Calculated properties

RPBE predicts that Mn diffusion along the coincidence interface of Cu(111) with Al-terminated wurtzite AlN(0001) (13:9 coincidence cell, rotation angle 13.9°, AlN strained by -2.2% and -2.2%) (remark: the same calculation in r2SCAN missed its lab check; an idealized interface) has a ΔE_sub of Mn relative to the most stable Mn state there of 0.00 eV and an energy of substitutional Mn paired with an Cu-site vacancy, relative to the lowest-energy Mn state there of 0.96 eV.
rev-vdW-DF2 gives Mn diffusion along the coherent interface of Cu(111) with two sheets of h-BN (1:1 coincidence cell, rotation angle 0°, BN strained by 0.7% and 0.7%) (remark: the same calculation in r2SCAN missed its lab check; an idealized interface) a ΔE_sub of Mn relative to the most stable Mn state there of 0.00 eV, an energy of substitutional Mn paired with an Cu-site vacancy, relative to the lowest-energy Mn state there of 0.82 eV and an excess energy of interstitial or interstitialcy Mn over the most favorable Mn state there of 1.21 eV.